- barium bismuth oxide (BaBi2O5) (Cmcm, No. 63): r2SCAN meta-GGA ρ_calc 7.46 g cm⁻³, energy above the lowest-energy combination of other phases 79 meV atom⁻¹, cohesive energy of the solid 4.19 eV per atom, total DOS at the Fermi energy 0.06 per eV per atom
- Zr2Mo2C3 (R-3m): isotropic Eliashberg theory in r²SCAN Tc (isotropic Migdal–Eliashberg) 7.8 K
- aluminum bismuth telluride (Al3Bi2Te) (I4/mmm, No. 139): r²SCAN, with independent particles film k at 193 nm 2.39, film RI at 193 nm 0.89
- intermetallic AuCd3 (Pm-3m, No. 221): Meep, on r²SCAN contrast of the reticle's dense line/space pattern 95.4 %, two-pitch best-focus delta of the mask 19.3 nm